formula; space group; system; theory; remark; result
Fe3As2O8; No. 2; +2% biaxial strain in (001), no Poisson relaxation; DFT-r2SCAN; doubtful: two programs disagree under PBEsol; E_strain 6.800 meV atom⁻¹
GeO2; C2/m; -0.5% uniaxial strain along [001]; SevenNet-0 (machine-learned potential); -; "E_strain 0.046 meV atom⁻¹; longitudinal stress in uniaxial tension (+) or compression (−) -0.134 GPa"
Sb2AsS2; C2/m; +4.5% biaxial strain in the (100) plane, other dimensions held; DFT (LDA); -; "E_strain 28.93 meV atom⁻¹; avg. in-plane stress (+ = tension) 4.038 GPa"
Ag2LaO4; No. 88; ε_biax = -0.75% in the (001) plane; PET-MAD-S 1.6+D3(BJ) (machine-learned potential); -; "E_strain 0.800 meV atom⁻¹; avg. in-plane stress (+ = tension) -1.267 GPa"
Al4GaN2P3; No. 160; ε_biax = +0.8% in the (10-10) plane; PET-MAD-S 1.6 (machine-learned potential); -; "E_strain 1.428 meV atom⁻¹; avg. in-plane stress (+ = tension) 1.760 GPa"
Cu2AuGaSe4; I-42m; +2% biaxial strain in the (100) plane; DFT-PBEsol; -; "E_strain 1.303 meV atom⁻¹; avg. in-plane stress (+ = tension) 0.595 GPa"
ZnMgCd6S6Se2; No. 42; +3.6% biaxial strain in (010), no Poisson relaxation; PET-MAD-S 1.6 (machine-learned potential); -; "E_strain 25.01 meV atom⁻¹; avg. in-plane stress (+ = tension) 4.123 GPa"
NiPd3Fe4; No. 139; ε_biax = -0.8% in the (001) plane; EAM (force field); -; "E_strain 0.553 meV atom⁻¹; avg. in-plane stress (+ = tension) -0.893 GPa"
Ag2GeSSe2; No. 36; ε_biax = +2.4% in the (001) plane; PET-OMAD-S (machine-learned potential); -; "E_strain 6.900 meV atom⁻¹; avg. in-plane stress (+ = tension) 1.839 GPa"
beta-indium monoselenide; -; +2% biaxial strain in (0001), no Poisson relaxation; rev-vdW-DF2; -; "E_strain 5.509 meV atom⁻¹; avg. in-plane stress (+ = tension) 1.403 GPa"
TaLaBa2O6; No. 14; ε_biax = -1.2% in the (010) plane; DFT-r2SCAN; -; "E_strain 3.686 meV atom⁻¹; avg. in-plane stress (+ = tension) -2.875 GPa"
SnPb7Se8; No. 225; ε_biax = -0.5% in the (001) plane; DFT-r2SCAN; -; "E_strain 0.698 meV atom⁻¹; avg. in-plane stress (+ = tension) -0.727 GPa"
Sn4GeTe5; No. 139; +3% uniaxial strain parallel to [001]; PET-OMAD-S (machine-learned potential); -; "E_strain 9.058 meV atom⁻¹; longitudinal stress in uniaxial tension (+) or compression (−) 3.070 GPa"
Cu2Pt2Co; No. 164; +2.4% strain along the [0001] axis, no transverse cell relaxation; EAM (force field); -; "E_strain 4.821 meV atom⁻¹; longitudinal stress in uniaxial tension (+) or compression (−) 4.754 GPa"
Ag8Au; No. 139; ε_biax = +0.5% in the (001) plane; PET-MAD-S 1.6 (machine-learned potential); -; "E_strain 0.229 meV atom⁻¹; avg. in-plane stress (+ = tension) 0.411 GPa"
Zr2PtS6; P-31m; +2% biaxial strain in the (0001) plane; DFT (LDA); -; "E_strain 6.028 meV atom⁻¹; avg. in-plane stress (+ = tension) 2.376 GPa; median photon energy of the optical transitions 3.052 eV"